Computed values

[r2SCAN + transition-state theory with a kT/h prefactor] a Si dangling bond (backed by two Si and one O) near the interface of HfO2 on Si(001), 0.6 Å into the Si from interface 2, the lower (001) face of Si against HfO2, total charge +1, reaction: Si-H + H on an anion → bare Si + H2 (remark: one path at one site in one model; the reactants have a lower arrangement; the same calculation in HSE06 missed its lab check): log10 of the zero-point-corrected forward rate per second (at 125 °C) = -4.4, log10 of the zero-point-corrected forward rate per second (at 400 °C) = 2.9